r2SCAN predicts that monoclinic Tl2DyScS4 (space group P2/m, monoclinic) (remark: 4f levels left out) has a calculated band gap of 1.23 eV. r2SCAN gives orthorhombic Zn2In3Ga9 (space group Immm, orthorhombic) a states at the Fermi level per eV per atom of its element (Zn 3d) of 0.012, a states at the Fermi level per eV per atom of its element (In 5s) of 0.13, a states at the Fermi level per eV per atom of its element (In 5p) of 0.21, a states at the Fermi level per eV per atom of its element (Ga 4s) of 0.081 and a states at the Fermi level per eV per atom of its element (Ga 4p) of 0.27. r2SCAN gives tetragonal Ca3Au2In (space group P4/mmm, tetragonal) a bulk modulus of 49 GPa. r²SCAN + spin-orbit coupling gives α-NbO(PO4) a valence spin splitting of 0.00 meV, a valence spin splitting coefficient α of 0.00 eV Å, a conduction spin splitting of 0.00 meV and a conduction spin splitting coefficient α of 0.00 eV Å. r2SCAN gives triclinic Ba2InSn8 (space group P-1, triclinic) a mean Bader basin volume (Ba) of 28.9 Å³, a mean Bader basin volume (In) of 27.7 Å³ and a mean Bader basin volume (Sn) of 33.2 Å³. r²SCAN shifted to the HSE06 gap gives Sr3V2H2O5 (space group Immm) a refractive index at long wavelengths of 2.09, an electronic permittivity of 4.36, a refractive index at 589 nm of 2.16, a birefringence at long wavelengths of 0.083, a birefringence at 589 nm of 0.092 and an onset of direct absorption at 1 per μm of 3.23 eV. r2SCAN predicts that orthorhombic LiMg2AlS4 (space group Pmn21, orthorhombic) has a nearest neighbours (Al–S) of 2.26 Å, a nearest neighbours (Li–S) of 2.43 Å and a nearest neighbours (Mg–S) of 2.43 Å. r²SCAN+U gives trigonal RbNiCrF6 (space group P312, trigonal) a nearest neighbours (Cr–F) of 1.92 Å, a nearest neighbours (Ni–F) of 2.02 Å and a nearest neighbours (Rb–F) of 2.79 Å. r2SCAN predicts that hP12-WB2 (space group P63/mmc, hexagonal) has a unscreened plasma energy of free electrons of 5.72 eV, a least unscreened plasma energy over polarisations of 5.16 eV, a plasmonic quality −ε1/ε2 at 633 nm of 0.38, a sunlight absorbed by an opaque piece of 39 %, a daylight through a 10 nm film of 33 % and a width of hyperbolic range of 0.00 eV. r2SCAN gives tetragonal Ca5AuGa2 (space group I4/mcm, tetragonal) a field gradient Vzz (Ga) of -6.54 ×10²¹ V/m², a field gradient's asymmetry (Ga) of 0.27, a quadrupole coupling size (Ga) of 27.0 MHz and a highest NQR line (Ga) of 13.7 MHz. r2SCAN predicts that SrMgCu (space group Immm) has a mean Bader charge (Sr) of 1.23 e, a mean Bader charge (Mg) of 0.60 e and a mean Bader charge (Cu) of -1.84 e. r2SCAN predicts that Ca3Ag3In8 (space group Immm) has a nearest neighbours (Ag–In) of 2.87 Å, a nearest neighbours (In–In) of 2.88 Å, a nearest neighbours (Ca–Ag) of 3.25 Å and a nearest neighbours (Ca–In) of 3.38 Å.